DFT results

Crystal  Symmetry  Case  Functional  Result
Ba1 Co1 Ge2 Rh1  I$\bar{4}$m2, tetragonal  (100) face, 4.1 Å thick  optPBE-vdW  near-Fermi-level density of states (DOS, window half-width ≈ 0.2 eV) 0.688 states/eV per atom
Al6 Co1 Cu3  P3m1, trigonal  (11$\bar{2}$0) face, 6.1 Å thick  DFT-PBEsol  near-Fermi-level density of states (DOS, window half-width ≈ 0.2 eV) 0.410 states/eV per atom
HfN  -  (11-20) film, about 8 Å thick, with Mo for the outermost Hf  DFT-r2SCAN  near-Fermi-level density of states (DOS, window half-width ≈ 0.2 eV) 0.453 states/eV per atom
Ge1 Rh1 Ru1 Ta1  -  (100)-oriented film, approximately 8 Å thick, with Pt on the outermost Rh sites  SCAN+rVV10  near-Fermi-level density of states (DOS, window half-width ≈ 0.2 eV) 0.503 states/eV per atom
Ba1 Ga1 Ir1 Sr1  R3m, rhombohedral  (11$\bar{2}$0) face, 6.5 Å thick  r2SCAN+SOC  near-Fermi-level density of states (DOS, window half-width ≈ 0.2 eV) 0.770 states/eV per atom
Cu1 Ni1  C2/m, monoclinic  (001) face, 4.2 Å thick  DFT-r2SCAN  near-Fermi-level density of states (DOS, window half-width ≈ 0.2 eV) 0.896 states/eV per atom; maximum site-projected spin moment 0.587 μB
Cs4 O4 Pt1  C2/m, monoclinic  -  DFT-PBEsol  near-Fermi-level density of states (DOS, window half-width ≈ 0.2 eV) 1.204 states/eV per atom; Voigt–Reuss–Hill shear modulus 12.98 GPa; Hill-averaged Young's modulus 33.62 GPa; Poisson's ratio (Hill) 0.295; polycrystalline P-wave velocity 2.679 km/s; polycrystalline transverse sound velocity 1.445 km/s
N1 Ni6 Zn2  Fm$\bar{3}$m, cubic  (111) face, 16.6 Å thick  DFT-HSE06  near-Fermi-level density of states (DOS, window half-width ≈ 0.2 eV) 0.341 states/eV per atom